Simulation summary

| Formula | Space group | Case | Functional | Remark | Result | observed |
|---|---|---|---|---|---|---|
| AuSn₂ | C2/c, No. 15 | - | DFT (r2SCAN) | - | density of states within about 0.2 eV of the Fermi level 0.404 states/eV per atom | - |
| Ag₂AsS₃ | Imm2, No. 44 | - | HSEsol | doubtful: it relaxed to a cell whose proportions differ from the given one's by over 8% | density of states within about 0.2 eV of the Fermi level 0.074 states/eV per atom | - |
| CaC6 | R-3m | - | vdW-DF3-opt1 | - | density of states within about 0.2 eV of the Fermi level 0.206 states/eV per atom | - |
| FeGa | Cmcm, No. 63 | - | HSE12 | not the ground state | density of states within about 0.2 eV of the Fermi level 0.225 states/eV per atom; spin polarisation near the Fermi level -10.08 %; largest spin moment on one atom 3.042 μB | - |
| Mn₂P | P4/nmm, No. 129 | constrained to the Mn₂As lattice | hybrid DFT (HSE06) | - | density of states within about 0.2 eV of the Fermi level 0.179 states/eV per atom; spin polarisation near the Fermi level -17.33 %; largest spin moment on one atom 4.475 μB | unstrained Mn2P (hexagonal, P-62m): ordered moment 1.68 μB (for Mn, 4.2 K, Mn II site) |
| RhPtAs | F-43m | - | DFT-PBEsol | - | density of states within about 0.2 eV of the Fermi level 0.768 states/eV per atom; mean Fermi velocity 3.114 10⁵ m/s; elastic constant C11 203.8 GPa; elastic constant C12 208.3 GPa; elastic constant C44 54.30 GPa; Drude plasma energy (mean over directions) 4.229 eV | - |
| LuAlSi | Cmcm | - | revTPSS | - | density of states within about 0.2 eV of the Fermi level 0.280 states/eV per atom | - |
| Ti₂Mo₂N₃ | C2/m, No. 12 | - | DFT-PBEsol | - | density of states within about 0.2 eV of the Fermi level 0.490 states/eV per atom; shear modulus (Hill average) 130.8 GPa; Young's modulus (Hill average) 330.3 GPa; Poisson's ratio (Hill average) 0.262; longitudinal speed of sound in a polycrystal 7.413 km/s; transverse speed of sound in a polycrystal 4.208 km/s | - |